DFT results

Sc3Sb2Te [P63/mmc, No. 194]
functional: r²SCAN+rVV10
calculated band gap: 0.00 eV

HfPdBa2O6 [Fm-3m, No. 225], hole carriers
functional: r²SCAN+SOC
remark: The undoped crystal's own electrons and holes change the coefficient by 10 μV/K or more up to 10¹⁸ per cm³ at 900 K, and the second set's often at heavier doping and lower temperature too. Those values hang on the gap, and on giving electrons and holes the same relaxation time. r2SCAN usually makes a gap too narrow. HSE06 gives these bands a gap of 2.85 eV
absolute Seebeck coefficient S(T = 900 K) at doping level N = 1e+18 cm⁻³: 707 μV K⁻¹
absolute Seebeck coefficient S(T = 900 K) at doping level N = 1e+19 cm⁻³: 679 μV K⁻¹
absolute Seebeck coefficient S(T = 900 K) at doping level N = 1e+20 cm⁻³: 482 μV K⁻¹
absolute Seebeck coefficient S(T = 900 K) at doping level N = 1e+21 cm⁻³: 285 μV K⁻¹